Calculations on AuSn2Sb (R-3m, No. 166) (+3% equibiaxial strain in (0001)) with r2SCAN yield a strain component in the direction normal to (0001) of -4.015 %.
Calculations on CoNiCu (P3m1, No. 156) with PBEsol+SOC yield a magnetic moment per atom of 0.71 μB per atom.
Calculations on Hf4RhCu (P4/mmm, No. 123) with HSE06 yield a mean atomic volume of 18.9 Å^3/atom.
With EAM (force field), we obtain for MoNi2 (P6/mmm, No. 191) an elastic stiffness coefficient c44 of 27.37 GPa, a polycrystalline Poisson's ratio ν (Hill average) of 0.334, a speed of sound (longitudinal, polycrystalline) of 4.652 km/s, a transverse sound velocity vt of the polycrystalline aggregate of 2.321 km/s and a Debye temperature from elastic constants of 328.6 K.
With r²SCAN+rVV10, we obtain for TaPd3 (P63/mmc) a density of states N(E) averaged over approximately EF ± 0.2 eV of 0.461 states/eV per atom.
With PET-OMAD-S (machine-learned potential), we obtain for Sn4SiGe5 (R3m) (at 0.5 GPa) a lowest optical phonon frequency at Γ (imaginary shown as negative) of 28.61 cm⁻¹.
Calculations on BeZn3Te4 (P-43m, No. 215) with r2SCAN yield a lowest optical phonon frequency at Γ (imaginary shown as negative) of 59.98 cm⁻¹, an average high-frequency dielectric constant of 7.587, a polarization-averaged long-wavelength refractive index of 2.755 and a birefringence (ne − no) of 0.000.
With r²SCANh, we obtain for KYTe2 (R3m) a computed band gap of 2.26 eV.
With GAM, we obtain for MgNi2Sb (Immm, No. 71) a density of states N(E) averaged over approximately EF ± 0.4 eV of 0.441 states/eV per atom.
With PBEsol, we obtain for TiMoCN (P4mm, No. 99) a heat of formation of -0.81 eV atom⁻¹.
Calculations on GeSi9C2 (Pmm2, No. 25) ([100] axis strained uniaxially by +2.4%) with PET-MAD-S 1.6 (machine-learned potential) yield an E_strained − E_unstrained of 4.204 meV per atom and a uniaxial stress σ (positive in tension) of 3.649 GPa.
With r2SCAN, we obtain for Zr3Au2In (P4/mmm, No. 123) a density of states N(E) averaged over approximately EF ± 0.2 eV of 0.850 states/eV per atom, a Drude ħω_p (rms average over x, y and z) of 5.063 eV, a Drude plasma frequency for light polarized in the basal plane of 5.359 eV, a ħω_p,c of 4.411 eV, a product of resistivity and electron mean free path, averaged over directions of 10.21 10⁻¹⁶ Ω m² and a bulk resistivity × MFP, basal plane of 8.791 10⁻¹⁶ Ω m².
Calculations on Mg2ZnO3 (I4/mmm, No. 139) ([110] axis strained uniaxially by -1.2%) with GW (G0W0 from r²SCAN) yield a computed direct gap Eg,dir of 5.803 eV.
Calculations on Ga2Al2BN5 (R3m) with LDA yield an electron effective mass m* of 0.42 mₑ.
With HSE06+BSE, we obtain for CsRb2SbF6 (R3) a lowest direct exciton binding energy of 1.855 eV, an energy of the first bright exciton of 3.818 eV and a 589 nm refractive index with excitonic contributions included of 1.659.
Calculations on MgZnSi2As4 (Pc, No. 7) with r²SCAN+D3(BJ) (remark: doubtful: it includes the strain energy of another functional's geometry) yield a heat of formation of -0.32 eV atom⁻¹.